| crystal | space group | system | functional | remark | result |
|---|---|---|---|---|---|
| HfSiO4 | I41/amd | La on Hf's site next to a vacancy of O, charge -2, spin 1/2, about Cs symmetry, nucleus: Hf with 7 O at 2.10 to 2.28 Å, with the most spin | PBEsol on HSE06 geometries | hardly checked against measurements for such a metal; the orbital term is left out, and may be large; the isotropic part lacks core polarization | isotropic component of the ¹⁷⁷Hf hyperfine tensor 154 MHz; ¹⁷⁷Hf anisotropic hyperfine parameter b (A∥ = a + 2b) 13.8 MHz |
| H-decorated Cu_Si near the (001) Si–SiO₂ interface | - | d_int = 3.6 Å (in Si, from interface #1) | TASK | one site in one model; shallow levels aren't counted | stable charge state at the Si VBM 0.00 e; equilibrium defect charge for the Fermi level at E_C of Si -1 e |
| ScAl | Pm-3m | W on Al's site | PBEsol on r²SCAN geometries | not checked against measurements | solution energy of W relative to bulk W and bulk Al 0.64 eV |
| Ru(CH₃)F₄ + H → RuF₄ + CH₄ reaction with all species adsorbed on Al/Ru-terminated RuAl(110) | - | - | harmonic transition-state theory on rev-vdW-DF2 | this method missed its lab check on barriers; the barrier may be far too high, as the top wasn't joined to the reactant; no saddle, as the path falls straight to the products | log10 of the forward reaction rate per site in s⁻¹ at unit coverages and 200 °C -0.1; log10 of the forward reaction rate per site in s⁻¹ at unit coverages and 300 °C 2.3; log10 of the forward reaction rate per site in s⁻¹ at unit coverages and 400 °C 4.0; base-10 logarithm of the per-site reverse rate constant in s⁻¹ at 300 °C and unit coverages -1.2 |
| TaN(001)/a-Al₂O₃/TaN(001) stack with 4.8 extra O atoms per nm² | - | N atom (bonded to 5 Ta at 2.07 to 2.34 Å; 2.3 Å from the defect's centre; 4.0 Å into the electrode from the electrode's other outer plane) at interstitial O (3.3 Å into the electrode from the electrode's outer plane) in a stack | PBEsol ΔSCF on r²SCAN geometries | atoms' shifts narrowly missed their lab check; one small model of the interface; the stack has a lower, rebuilt form; includes a wider rearrangement of the stack | N 1s XPS peak position in binding energy (E_F = 0, calibrated to one measured peak) 397.41 eV; N 1s BE shift vs. the mean BE inside the defect-free electrode -1.01 eV; N 1s ΔBE (initial-state part, ref. mean BE inside the electrode without the defect) -0.97 eV; N 1s CLS, final-state part (ref. electrode interior mean, no defect) -0.04 eV |
| Si(100)-(2×1), with one OH and one H on each dimer, and every OH on the same side of the row | - | C atom (in a molecule with no bond to the surface; bonded to 2 N) of intact adsorbed 1,3-dimethylimidazol-2-ylidene, coverage 0.85 per nm² | PBEsol ΔSCF on r²SCAN+rVV10 geometries | not checked against measurements; the surface is metastable, as it has a lower form; at best metastable, as a reacted form is lower; less sure, as electrons probably drifted into a level that the hole pulls down | C 1s core-level shift vs. C bonded to 2 N in gas-phase 1,3-dimethylimidazol-2-ylidene 0.37 eV |
| α-cristobalite SiO2(101) with 4.9 single silanols per nm² | - | reaction O-ZnMe* + NH3 → O-Zn(NH2)* + CH4 (co-reactant's ligand exchange; following O-H* + ZnMe2 → O-ZnMe* + CH4; the grafted Zn is bonded to one O of the surface), 1.63 nm² cell | HSE06-D3(BJ)//r²SCAN+rVV10 with a ωB97M-V cluster correction | not checked against measurements | adsorption energy E_ads of the reactant (negative = exothermic) -0.93 eV; net energy change from isolated reactants to isolated products -0.26 eV; energy of the adsorbed products relative to the separated reactants, prior to desorption -0.35 eV; desorption energy of the gas-phase product 0.10 eV |
| bare Rh(111) substrate | - | ordered monolayer of the carboxylic acid C11H5F17O2 (R-COOH → RCOO* + ½ H2, R = 1H,1H,2H,2H-perfluorodecyl) | optB88-vdW on rev-vdW-DF2 geometries | this kind of calculation missed its lab check | packing density with the lowest energy per molecule among 2.3, 2.68 and 3.22 2.68 molecules/nm² |
| β-Si₃N₄(0001) with respective NH₂ and NH surface densities of 6.0 and 6.0 nm⁻² | - | reaction Ga-N-H* + AlCl3 → Ga-N-AlCl2* + HCl (next cycle's ligand exchange; following N-H* + GaMe3 → N-GaMe2* + CH4 and then N-GaMe2* + NH3 → N-GaMe(NH2)* + CH4 and then N-GaMe(NH2)* + NH3 → N-Ga(NH2)2* + CH4; the grafted Ga is bonded to one N and one NH2 of the surface), in-plane supercell area of 1.50 nm² | r²SCAN+rVV10 | not checked against measurements | adsorption energy E_ads of the reactant (negative = exothermic) -2.86 eV; reaction energy from separated reactants to separated products at the most favorable site found -0.99 eV |
| amorphous oxide with a metal composition of In:Ga:Zn = 2:1:3 | - | O atom (bonded to 4 Zn; 3.41 Å from the defect) at an O vacancy holding one H (charge +1; as H on metal; the missing O was bonded to 2 In and 2 Zn; nearest metals Zn at 2.0 Å, In at 2.3 Å, In at 2.3 Å, Zn at 3.0 Å and Zn at 3.1 Å) | HSE06 on r²SCAN geometries | such values missed their lab check; a learned potential made the glass | ¹⁷O NMR quadrupolar coupling parameter C_Q 2.41 MHz |
| single oxygen vacancy near the interface between (100)-oriented orthorhombic Hf₀.₅Zr₀.₅O₂ and the amorphous Al₂O₃ beneath it | - | 5.1 Å into the amorphous Al2O3 from interface 2, at a site bonded to 3 Al, Fermi level at the VBM of orthorhombic Hf0.5Zr0.5O2, against O2 molecules | HSE06 hybrid DFT | one site in one model; a lower structure may be missing; not checked against measurements | formation energy of the +2 charge state -0.18 eV |
| cathodic half-reaction [WOF₄(OH)]⁻ + H⁺ + e⁻ → [WOF₄(H₂O)]⁻ in aqueous medium | - | - | LC-ωPBE-D3(BJ)/SMD//B3LYP-D4 with no outer waters | the same calculation in ωB97M-V/SMD missed its lab check; the method's mean absolute error on like measurements is 0.44 V | standard electrode potential vs SHE -0.17 V |
| ZnEt2 adsorbed on diamond(111), with one H on each top C atom | - | molecular adsorption, coverage 1.14 nm⁻² | HSE06-D3//r²SCAN+rVV10 | not checked against measurements | adsorption energy (negative if bound) -0.53 eV |
| product complex of the gas-phase ligand exchange Ir(acac)(cod) + Al(CH3)3 → Ir(CH3)(cod) + Al(acac)(CH3)2 | - | singlet; acac: acetylacetonate, cod: 1,5-cyclooctadiene | ωB97X-D3(BJ) | - | entropy minus the summed entropies of the isolated reactants, all at 1 bar and 298 K -204.8 J/(mol K); length of the additional Ir-Al bond between the two reactants 2.39 Å; MBO of the extra Ir–Al bond between the two reactants 0.69; length of the additional Ir-C bond between the two reactants 2.11 Å; MBO of the extra Ir–C bond between the two reactants 0.84; sum of Hirshfeld atomic charges Σq over the fragment from reactant 1 0.08 e |
| gallium zinc oxide (amorphous, 5 Ga per 1 Zn) | - | O atom (bonded to 2 Ga and 1 Zn; 3.33 Å from the defect) at an O vacancy holding one H (charge -1; as H on metal; the missing O was bonded to 3 Ga; nearest metals Ga at 1.9 Å, Ga at 2.0 Å, Ga at 2.5 Å, Ga at 2.9 Å and Zn at 3.0 Å) | r2SCAN meta-GGA | not checked against measurements; a learned potential made the glass; metals trap two of the electrons; includes a lasting rearrangement of the glass; without the cell's charged background, about 0.2 eV higher per unit of positive charge; with the core hole its sign may differ | initial-state contribution to the O 1s binding energy shift from the average over O atoms in the defect-free film 0.24 eV; initial-state oxygen 1s core-electron binding energy minus that of the same atom without the defect -0.11 eV |
| indium zinc oxide (amorphous, 1 In per 3 Zn) | - | 81 O atoms, non-defective cell, melt-quench realization 6 | r2SCAN meta-GGA | such values missed their lab check; a learned potential made the glass | average magnitude of the ¹⁷O quadrupole coupling constant C_Q over all O atoms 2.52 MHz; mean oxygen-17 quadrupolar coupling magnitude C_Q for the 10 atoms with 3 metal nearest neighbours 3.67 MHz; mean oxygen-17 quadrupolar coupling magnitude C_Q for the 71 atoms with 4 metal nearest neighbours 2.36 MHz |
| O vacancy with 2 N in place of 2 O beside it near the interface of amorphous SiO2 on β-Ga2O3(-201) | - | 1.0 Å from interface 1 on the β-Ga₂O₃ side | HISS | one site in one model; a metastable level in HSE06; involves a charge at which two N have bonded as N2 or its anion; the defect moves or rebonds away from this site; includes a wider rearrangement of the stack; the same calculation in HSE06 missed its lab check | (+4/+3) charge-state transition level above the valence-band edge of β-Ga₂O₃ 2.88 eV; (+3/+2) charge-state transition level above the valence-band edge of β-Ga₂O₃ 2.43 eV |
| regular O atom near the interface of SiO2 on Si0.75Ge0.25(001) strained to Si | - | 0.5 Å into the amorphous SiO2 from interface 1, total charge +1, reaction: H in a bond of the channel → H on the interface's O | HISS | one path at one site in one model; not checked against measurements | reverse barrier 1.48 eV |
| wurtzite AlN | - | nearest-neighbor S_N–Va_Al pair, charge 0, spin 1, about Cs symmetry, nucleus: Al with 4 N at 1.88 to 1.89 Å, 1.89 Å from the atom with the most spin, mean of 2 alike | HSE06 hybrid DFT | the isotropic part lacks core polarization | ²⁷Al principal hyperfine constant A_ii (smallest in magnitude) -11.6 MHz; intermediate-magnitude principal component of A(²⁷Al) -13.3 MHz; largest-magnitude principal component of A(²⁷Al) -13.6 MHz |
| Hf | P6₃/mmc | Pdᵢ | r2SCAN meta-GGA | not checked against measurements | E_sol(Pd) vs. bulk Pd 1.77 eV |
| TiSi₂ | Cmcm | N bound to the Ti vacancy, N coordination: 3 Si + 1 Ti | r2SCAN meta-GGA | not checked against measurements | E_b of interstitial N to the vacancy (no ZPE, E_b > 0 for attraction) 1.07 eV; E_bind(N_i–vacancy) incl. ZPE (attraction positive) 1.06 eV |
| HfN | Fm3̄m | vacancy-mediated migration of Pd, at a Hf lattice site with a paired Hf vacancy, rich limits bounded by the pure elements or by spontaneously forming vacancies, no competing compounds included | optB86b-vdW on r²SCAN geometries | the same calculation in r2SCAN missed its lab check; diffusion in real samples may be far faster | activation energy of diffusion with equilibrium vacancies, Hf-rich 4.64 eV; activation energy of diffusion with equilibrium vacancies, N-rich 2.99 eV |
| adsorption of Mo(CO)₆ on fluorinated anatase TiO₂(101) bearing 5.2 terminal and 5.2 bridging F per nm² | - | molecular adsorption, coverage 0.86 nm⁻² | rev-vdW-DF2//r²SCAN+rVV10 | not checked against measurements; the gap nearly closes, so it's sensitive to the cell and method | adsorption energy (negative if bound) -0.36 eV |
| wurtzite GaN | P6₃mc | nearest-neighbor Ca_Ga–F_N pair, charge 0, spin 1/2, about C1 symmetry, nucleus: N with 4 Ga at 1.93 to 1.95 Å, 4.84 Å from the atom with the most spin | DD-PBE0 on HSE06 geometries | this charge is never the stable one | isotropic hyperfine parameter A_iso of ¹⁴N 4.93 MHz; axial part b of the ¹⁴N hyperfine interaction (A∥ = a_iso + 2b) 0.50 MHz; C_Q(¹⁴N) -0.18 MHz; Voronoi spin population of the atom 0.010 electrons |
| rutile GeO2 | P42/mnm | W migration by the vacancy mechanism, path: the lowest for long-range travel along one line, on Ge's site, paired with a vacancy of Ge, charge -2 | HSE06 hybrid DFT | not checked against measurements | lowest principal component of the activation elastic dipole tensor, transition state minus the orientation average of the ground state (positive if the crystal expands) 0.6 eV; ΔP_2 (ΔP_1 ≤ ΔP_2 ≤ ΔP_3), principal values of the saddle-point elastic dipole minus the orientation-averaged ground-state dipole, positive = expansive 7.5 eV; maximum eigenvalue of the elastic dipole difference P_saddle − ⟨P_gs⟩, with ⟨ ⟩ the average over orientations (positive = expansive) 28.7 eV |
| monoclinic HfO2 | P21/c | Ag on Hf's site | DD-RSH-CAM | less sure for a partly filled d or f shell | (1+/1-) defect level above the top of the valence band 2.04 eV; (1+/1-) defect level below the bottom of the conduction band 4.81 eV |
| ZnMgSe₂ | P4̄m2 | Nᵢ, ordered alloy, chemical potentials referenced to the elemental phases | rev-vdW-DF2 with HSE06 band edges | a lower state may be missing; not checked against measurements | ΔH_f (E_F = E_VBM + E_g/2) 3.06 eV; defect charge state q (E_F at midgap) -1 e |
| diamond (Fd-3m structure) in which antimony substitutes for 0.781% of the carbon atoms (1.4×10²¹ impurities per cubic centimeter) | - | neutral dopants arranged periodically, fixed undoped r2SCAN cell, without spin-orbit interaction | r2SCAN meta-GGA | not checked against measurements | theoretical bandgap of the undoped material 4.330 eV |
| indium zinc oxide (amorphous, 5 In per 1 Zn) | - | In atom (bonded to 5 O; to 6 O without the defect; 3.64 Å from the defect) at interstitial H (charge -1; as a hydroxyl; nearest metals In at 2.6 Å, In at 2.7 Å, In at 2.7 Å, In at 3.0 Å and In at 3.1 Å) | r2SCAN meta-GGA | such values missed their lab check, which had only other elements; a learned potential made the glass; it may ionize in a larger cell; metals trap two of the electrons, and in HSE06 such forms are almost never as stable as charge +1; includes a lasting rearrangement of the glass | ¹¹⁵In NQCC (C_Q) 192 MHz; quadrupolar asymmetry 0.47 |
| dissociation of adsorbed Si₃H₈ into adsorbed SiH₃SiH₂ and SiH₃ on Si-terminated NbSi₂(101̄2) with 5.2 preadsorbed I atoms per nm² | - | in-plane cell area 1.53 nm² | optB88-vdW//rev-vdW-DF2 | the same calculation in rev-vdW-DF2 missed its lab check on clean surfaces' barriers; DFT didn't follow the whole path; it binds differently on the clean surface; the clean surface's value is doubtful | difference in gas-referenced transition-state energy between the covered and clean surfaces (covered − clean) 1.48 eV |
| interstitial Ga near the interface of amorphous SiO₂ on amorphous InGaZnO₄ (model 2) | - | depth of 2.3 Å in amorphous SiO₂ from interface 2, 4 O neighbor(s) in charge state +3, 1 O neighbor(s) in charge state +1 | HSE06 hybrid DFT | one site in one model | net spin moment, q = +1 0.00 μ_B; shortest interatomic distance from the Ga atom to a bonded neighbour, O, charge state +1 2.049 Å; IAO charge on the gallium atom (q = +1) 0.52 e |
| dissociation of adsorbed NH₃ into NH₂* and H* on Al-terminated ZrAl₃(110) (D0₂₃ structure) | - | - | RPBE//rev-vdW-DF2 | not checked against measurements | energy change of the surface reaction, each species adsorbed on its own -0.72 eV |